Relaxed structures from a DFT study of SiH3SiH2SiH2 adsorbed on Ni/Si-terminated NiSi(111) precovered with 6.9 Cl per nm²

They can include metastable forms and reference structures, such as a clean host or a free molecule. Learned potentials proposed many of the starting structures, and made any amorphous part.

A slab (Cl8H7Ni42Si51), relaxed in rev-vdW-DF2 with the first 51 atoms held:
108
Lattice="12.2077 0 0 -3.6401 9.4845 0 0 0 27.5" pbc="T T F"
Si 10.925 0.632 6
Si 5.643 3.794 6
Si 0.36 6.955 6
Ni 10.224 2.833 6.214
Ni 4.942 5.995 6.214
Ni -0.341 9.156 6.214
Si 5.426 0.475 6.349
Si 0.144 3.637 6.349
Si 7.069 6.798 6.349
Si 1.746 1.488 6.425
Si 8.671 4.65 6.425
Si 3.389 7.811 6.425
Ni 3.874 2.291 6.56
Ni -1.409 5.453 6.56
Ni 5.516 8.614 6.56
Si 8.455 1.331 6.774
Si 3.172 4.492 6.774
Si -2.11 7.654 6.774
Ni 6.365 2.25 7.511
Ni 1.083 5.412 7.511
Ni 8.008 8.573 7.511
Ni -0.119 1.743 7.78
Ni 6.806 4.905 7.78
Ni 1.523 8.066 7.78
Si 9.998 2.662 8.517
Si 4.716 5.824 8.517
Si -0.567 8.985 8.517
Ni 2.372 1.702 8.731
Ni 9.297 4.863 8.731
Ni 4.015 8.025 8.731
Si 6.102 0.357 8.942
Si 4.499 2.505 8.866
Si 0.82 3.518 8.942
Si -0.783 5.667 8.866
Si 7.745 6.68 8.942
Si 6.142 8.828 8.866
Ni 8.229 1.16 9.077
Ni 2.947 4.321 9.077
Ni -2.336 7.483 9.077
Si 0.603 0.2 9.291
Si 7.528 3.361 9.291
Si 2.246 6.522 9.291
Ni 10.721 1.119 10.028
Ni 5.438 4.28 10.028
Ni 0.156 7.441 10.028
Ni 4.236 0.612 10.296
Ni -1.046 3.773 10.296
Ni 5.879 6.934 10.296
Si 2.147 1.531 11.033
Si 9.072 4.692 11.033
Si 3.789 7.854 11.033
Ni 1.438 3.752 11.192
Ni 8.373 6.933 11.211
Ni 6.699 0.582 11.274
Si 8.844 1.394 11.413
Si 5.15 2.398 11.399
Si 3.568 4.534 11.399
Si -0.124 5.559 11.431
Si -1.703 7.726 11.412
Si 6.793 8.728 11.403
Ni 0.386 0.052 11.569
Ni 7.312 3.212 11.58
Ni 2.032 6.348 11.56
Si -0.313 2.255 11.77
Si 6.637 5.412 11.752
Si 1.282 8.549 11.832
Ni 4.457 6.262 12.701
Ni 3.276 2.642 12.833
Ni 9.691 3.117 12.769
Ni -1.989 5.795 12.836
Ni -0.889 9.452 12.787
Ni 4.926 8.954 12.853
Si 1.283 3.55 13.538
Si 8.227 6.683 13.549
Si 6.541 0.296 13.624
Ni 5.746 2.478 13.565
Ni 0.485 5.739 13.611
Ni 7.378 8.847 13.57
Ni -0.511 1.924 13.915
Ni 6.465 5.043 13.901
Si 2.597 6.589 13.873
Si 0.862 0.073 13.999
Si 7.805 3.139 14.014
Si 4.297 4.269 14.084
Ni 1.054 8.293 14.061
Si 9.529 1.117 14.16
Si 5.856 7.296 14.238
Si -1.12 7.449 14.156
Si 4.136 1.066 14.319
Si -1.076 4.178 14.269
H 0.874 8.273 15.685
Cl 0.592 1.155 15.898
Cl 7.545 4.248 15.902
Si 1.904 7.089 16.047
Cl 3.786 4.441 16.134
Cl 9.149 1.173 16.236
Cl -1.741 7.487 16.196
Cl -1.255 4.194 16.34
Cl 5.668 7.329 16.307
Cl 3.903 1.237 16.386
H 0.969 6.005 16.473
H 3.281 9.467 17.684
Si 2.742 8.112 17.992
H 3.795 7.248 18.604
H -0.222 8.998 18.882
Si 0.87 8.14 19.42
H 0.375 6.739 19.56
H 1.282 8.645 20.765

A slab (Cl8H7Ni42Si51), relaxed in rev-vdW-DF2 with the first 51 atoms held:
108
Lattice="12.2077 0 0 -3.6401 9.4845 0 0 0 27.5" pbc="T T F"
Si 10.925 0.632 6
Si 5.643 3.794 6
Si 0.36 6.955 6
Ni 10.224 2.833 6.214
Ni 4.942 5.995 6.214
Ni -0.341 9.156 6.214
Si 5.426 0.475 6.349
Si 0.144 3.637 6.349
Si 7.069 6.798 6.349
Si 1.746 1.488 6.425
Si 8.671 4.65 6.425
Si 3.389 7.811 6.425
Ni 3.874 2.291 6.56
Ni -1.409 5.453 6.56
Ni 5.516 8.614 6.56
Si 8.455 1.331 6.774
Si 3.172 4.492 6.774
Si -2.11 7.654 6.774
Ni 6.365 2.25 7.511
Ni 1.083 5.412 7.511
Ni 8.008 8.573 7.511
Ni -0.119 1.743 7.78
Ni 6.806 4.905 7.78
Ni 1.523 8.066 7.78
Si 9.998 2.662 8.517
Si 4.716 5.824 8.517
Si -0.567 8.985 8.517
Ni 2.372 1.702 8.731
Ni 9.297 4.863 8.731
Ni 4.015 8.025 8.731
Si 6.102 0.357 8.942
Si 4.499 2.505 8.866
Si 0.82 3.518 8.942
Si -0.783 5.667 8.866
Si 7.745 6.68 8.942
Si 6.142 8.828 8.866
Ni 8.229 1.16 9.077
Ni 2.947 4.321 9.077
Ni -2.336 7.483 9.077
Si 0.603 0.2 9.291
Si 7.528 3.361 9.291
Si 2.246 6.522 9.291
Ni 10.721 1.119 10.028
Ni 5.438 4.28 10.028
Ni 0.156 7.441 10.028
Ni 4.236 0.612 10.296
Ni -1.046 3.773 10.296
Ni 5.879 6.934 10.296
Si 2.147 1.531 11.033
Si 9.072 4.692 11.033
Si 3.789 7.854 11.033
Ni 6.72 0.595 11.207
Ni 1.446 3.767 11.217
Ni 8.358 6.917 11.248
Si 8.848 1.375 11.415
Si 3.582 4.548 11.419
Si -0.132 5.564 11.406
Si -1.713 7.714 11.417
Si 6.791 8.722 11.408
Si 5.162 2.392 11.45
Ni 0.386 0.048 11.587
Ni 7.314 3.193 11.563
Ni 2.033 6.368 11.572
Si -0.301 2.248 11.758
Si 6.584 5.395 11.757
Si 1.328 8.572 11.768
Ni 9.707 3.093 12.753
Ni 4.407 6.264 12.781
Ni 4.922 8.938 12.848
Ni -0.872 9.433 12.772
Ni 3.309 2.634 12.865
Ni -1.996 5.782 12.86
Si 6.57 0.365 13.55
Si 1.301 3.5 13.553
Ni 0.458 5.667 13.575
Si 8.175 6.586 13.588
Ni 7.384 8.765 13.582
Ni 5.78 2.55 13.655
Ni -0.47 1.86 13.905
Ni 1.141 8.225 13.914
Si 7.846 3.38 13.964
Ni 6.365 5.076 13.951
Si 2.514 6.363 13.997
Si -2.762 9.44 14.016
Si 9.568 1.075 14.102
Si 4.23 4.277 14.201
Si -1.03 7.423 14.171
Si 4.207 0.995 14.276
Si -1.063 4.122 14.257
Si 5.796 7.309 14.322
H 8.381 3.676 15.581
Cl 0.619 1.071 15.9
Cl 2.26 7.47 15.889
Si 7.345 4.899 15.971
Cl 9.044 1.196 16.149
Cl 3.61 4.337 16.23
H 8.421 5.913 16.245
Cl -1.404 7.475 16.25
Cl 4.022 1.014 16.345
Cl -1.218 4.133 16.335
Cl 5.586 7.43 16.415
H 6.121 2.548 17.71
Si 6.67 3.903 17.999
H 5.626 4.768 18.623
H 9.538 2.791 18.884
Si 8.581 3.826 19.369
H 9.248 5.162 19.357
H 8.172 3.502 20.769

A slab (Cl8H7Ni42Si51), relaxed in rev-vdW-DF2 with the first 51 atoms held:
108
Lattice="12.2077 0 0 -3.6401 9.4845 0 0 0 27.5" pbc="T T F"
Si 10.925 0.632 6
Si 5.643 3.794 6
Si 0.36 6.955 6
Ni 10.224 2.833 6.214
Ni 4.942 5.995 6.214
Ni -0.341 9.156 6.214
Si 5.426 0.475 6.349
Si 0.144 3.637 6.349
Si 7.069 6.798 6.349
Si 1.746 1.488 6.425
Si 8.671 4.65 6.425
Si 3.389 7.811 6.425
Ni 3.874 2.291 6.56
Ni -1.409 5.453 6.56
Ni 5.516 8.614 6.56
Si 8.455 1.331 6.774
Si 3.172 4.492 6.774
Si -2.11 7.654 6.774
Ni 6.365 2.25 7.511
Ni 1.083 5.412 7.511
Ni 8.008 8.573 7.511
Ni -0.119 1.743 7.78
Ni 6.806 4.905 7.78
Ni 1.523 8.066 7.78
Si 9.998 2.662 8.517
Si 4.716 5.824 8.517
Si -0.567 8.985 8.517
Ni 2.372 1.702 8.731
Ni 9.297 4.863 8.731
Ni 4.015 8.025 8.731
Si 6.102 0.357 8.942
Si 4.499 2.505 8.866
Si 0.82 3.518 8.942
Si -0.783 5.667 8.866
Si 7.745 6.68 8.942
Si 6.142 8.828 8.866
Ni 8.229 1.16 9.077
Ni 2.947 4.321 9.077
Ni -2.336 7.483 9.077
Si 0.603 0.2 9.291
Si 7.528 3.361 9.291
Si 2.246 6.522 9.291
Ni 10.721 1.119 10.028
Ni 5.438 4.28 10.028
Ni 0.156 7.441 10.028
Ni 4.236 0.612 10.296
Ni -1.046 3.773 10.296
Ni 5.879 6.934 10.296
Si 2.147 1.531 11.033
Si 9.072 4.692 11.033
Si 3.789 7.854 11.033
Ni 1.433 3.748 11.2
Ni 8.373 6.922 11.207
Ni 6.68 0.574 11.367
Si 8.84 1.376 11.411
Si 5.142 2.401 11.389
Si 3.571 4.543 11.408
Si -0.144 5.556 11.432
Si -1.701 7.71 11.414
Si 6.798 8.728 11.389
Ni 2.016 6.306 11.494
Ni 0.387 0.047 11.574
Ni 7.31 3.215 11.603
Si 6.622 5.408 11.743
Si -0.322 2.244 11.764
Si 1.288 8.532 11.865
Ni 9.706 3.117 12.726
Ni 4.443 6.261 12.739
Ni 3.258 2.662 12.817
Ni 4.942 8.935 12.833
Ni -0.892 9.43 12.769
Ni -1.995 5.79 12.853
Si 8.246 6.7 13.55
Ni 5.709 2.461 13.559
Si 1.265 3.526 13.551
Ni 0.449 5.702 13.617
Ni 7.358 8.844 13.56
Si 2.487 6.538 13.768
Si 6.635 0.356 13.851
Ni -0.512 1.889 13.906
Ni 6.502 4.988 13.883
Si 7.808 2.986 14.006
Si -2.784 9.476 13.992
Si 4.289 4.29 14.081
Ni 1.026 8.27 14.093
Si 9.512 1.115 14.183
Si 5.897 7.253 14.24
Si -1.113 7.413 14.235
Si 4.074 1.069 14.271
Si -1.093 4.139 14.274
H 1.087 8.147 15.747
Cl 0.527 1.075 15.879
Cl 7.57 4.15 15.857
H 3.357 7.343 15.897
Si 2.623 8.652 15.866
Cl 3.761 4.543 16.109
Cl 9.251 1.105 16.296
Cl 3.709 1.306 16.311
Cl -1.232 4.171 16.346
Cl 5.944 7.256 16.33
Cl -1.659 7.465 16.285
H 6.45 1.607 17.943
Si 6.278 0.128 18.036
H 1.309 9.296 18.647
H 5.668 9.024 18.99
H 4.193 7.092 19.174
Si 4.294 8.572 19.344
H 4.019 8.911 20.773

A slab (Cl8Ni42Si48), relaxed in rev-vdW-DF2 with the first 51 atoms held:
98
Lattice="12.2077 0 0 -3.6401 9.4845 0 0 0 27.5" pbc="T T F"
Si 10.925 0.632 6
Si 5.643 3.794 6
Si 0.36 6.955 6
Ni 10.224 2.833 6.214
Ni 4.942 5.995 6.214
Ni -0.341 9.156 6.214
Si 5.426 0.475 6.349
Si 0.144 3.637 6.349
Si 7.069 6.798 6.349
Si 1.746 1.488 6.425
Si 8.671 4.65 6.425
Si 3.389 7.811 6.425
Ni 3.874 2.291 6.56
Ni -1.409 5.453 6.56
Ni 5.516 8.614 6.56
Si 8.455 1.331 6.774
Si 3.172 4.492 6.774
Si -2.11 7.654 6.774
Ni 6.365 2.25 7.511
Ni 1.083 5.412 7.511
Ni 8.008 8.573 7.511
Ni -0.119 1.743 7.78
Ni 6.806 4.905 7.78
Ni 1.523 8.066 7.78
Si 9.998 2.662 8.517
Si 4.716 5.824 8.517
Si -0.567 8.985 8.517
Ni 2.372 1.702 8.731
Ni 9.297 4.863 8.731
Ni 4.015 8.025 8.731
Si 6.102 0.357 8.942
Si 4.499 2.505 8.866
Si 0.82 3.518 8.942
Si -0.783 5.667 8.866
Si 7.745 6.68 8.942
Si 6.142 8.828 8.866
Ni 8.229 1.16 9.077
Ni 2.947 4.321 9.077
Ni -2.336 7.483 9.077
Si 0.603 0.2 9.291
Si 7.528 3.361 9.291
Si 2.246 6.522 9.291
Ni 10.721 1.119 10.028
Ni 5.438 4.28 10.028
Ni 0.156 7.441 10.028
Ni 4.236 0.612 10.296
Ni -1.046 3.773 10.296
Ni 5.879 6.934 10.296
Si 2.147 1.531 11.033
Si 9.072 4.692 11.033
Si 3.789 7.854 11.033
Ni 6.724 0.584 11.187
Ni 1.441 3.768 11.227
Ni 8.346 6.912 11.271
Si 8.857 1.368 11.419
Si 3.578 4.54 11.419
Si -0.13 5.568 11.401
Si -1.716 7.714 11.417
Si 6.8 8.722 11.397
Si 5.161 2.394 11.456
Ni 7.32 3.162 11.538
Ni 0.394 0.049 11.573
Ni 2.032 6.373 11.582
Si -0.302 2.247 11.764
Si 6.596 5.374 11.776
Si 1.327 8.572 11.764
Ni 9.724 3.094 12.727
Ni -1.983 5.79 12.832
Ni 4.41 6.271 12.753
Ni 4.928 8.949 12.833
Ni -0.867 9.432 12.781
Ni 3.294 2.627 12.862
Si 6.57 0.369 13.534
Ni 5.782 2.559 13.639
Si 1.291 3.502 13.569
Ni 0.45 5.656 13.582
Si 8.197 6.569 13.636
Ni 7.411 8.788 13.557
Ni -0.481 1.892 13.92
Si 7.832 3.453 13.873
Ni 6.364 5.097 13.949
Ni 1.159 8.212 13.907
Si 0.888 0.013 14.013
Si 2.519 6.309 13.997
Si 9.571 1.089 14.095
Si 4.224 4.258 14.196
Si -1.018 7.421 14.155
Si 4.22 0.996 14.281
Si -1.115 4.144 14.274
Si 5.826 7.338 14.267
Cl 0.614 1.11 15.909
Cl 2.308 7.456 15.861
Cl 8.96 1.219 16.105
Cl -1.46 7.49 16.215
Cl 4.054 1 16.346
Cl -1.454 4.167 16.317
Cl 3.754 4.335 16.253
Cl 5.702 7.293 16.338
